Calculated properties

- SnGe (space group Pmma, #51), P = 6 GPa: SOGGA volume 25.8 Å³ per atom
- CdHg2ZnTe3S (space group Pm, #6): hybrid DFT (HSE06) volume 31.2 Å³ per atom
- Ti2InZn (space group P4/mmm, #123): DFT (r2SCAN) volume 17.1 Å³ per atom
- Sr3Bi2O8 (space group R-3m, #166): vdW-DF2 volume 18.6 Å³ per atom
- SrCaBr4 (space group Cmmm): r²SCAN+SOC volume 36.5 Å³ per atom
- TaW3Ni2 (space group Fmm2, #42): MACE-MPA-0 (machine-learned potential) volume 14.5 Å³ per atom
- Co7Au (space group Fm-3m, #225): EAM (force field) volume 11.9 Å³ per atom
- In5Ga2P5As2 (space group R3m, #160), P = 3 GPa: DFT (PBEsol) volume 23.6 Å³ per atom
- TaNi4 (space group I4/m, #87): hybrid DFT (HSE06) volume 11.7 Å³ per atom
- Hf2Zr2O (space group P4/mmm): LAK volume 19.3 Å³ per atom
- HgRh2O4 (space group Fd-3m, #227): PET-MAD-S 1.6 (machine-learned potential) volume 12.5 Å³ per atom
- Mg3Sn2Se5 (space group R-3m, #166): r²SCANh volume 23.3 Å³ per atom